DFT results

When N on Te's site in CoGeTe (Pbca) (in the growth that favours it most) is calculated with r²SCAN with HSE06 band edges, the formation energy ΔEf with the Fermi level at the center of the bandgap is 4.54 eV. When Ta in an interstitial position in trigonal YOF is calculated with HSE (remark: further charges may be stable), the ZPL (h⁺ capture at q = +2) is 3.63 eV, the reorganisation energy λ for hole capture by a centre of charge +2 is 0.79 eV, the average phonon energy ⟨ħω⟩ for hole trapping at a defect of charge +2 is 61 meV, the Huang–Rhys factor (lower bound) for hole capture in the +2 charge state is 13.0, the classical nonradiative hole-trapping barrier (defect charge +2 before capture) is 2.55 eV and the luminescence peak if a centre of charge +2 captures a hole radiatively is 2.84 eV. When the (11-20) surface of CdInAsS (R3m) (ending in CdInAsS over CdInAsS, from the bulk band edges) is calculated with r²SCAN+rVV10, the EA is 4.76 eV. We ran r²SCAN on TiHf3O8 (P-1) and found that its energy above hull (E_hull) is 27 meV per atom, its atomization energy per atom is 7.53 eV/atom, its D_calc is 8.84 g/cm^3 and its SOC-corrected formation energy is -3.652 eV/atom.